First-principles data

[DFT-PBEsol] SrLi2O2 in I41/amd, No. 141: E_f = -2.09 eV atom⁻¹
[DFT-PBEsol] W2Au3Zn in P4/mmm: E_f = 0.21 eV atom⁻¹
[HSE06+D3(BJ)] ordered HfS1.5Se0.5 in P-3m1, No. 164: E_f = -1.79 eV atom⁻¹
[DFT (LDA)] Ga2Al2BSb5 in R3m (remark: doubtful: it includes the strain energy of another functional's geometry): E_f = 0.09 eV atom⁻¹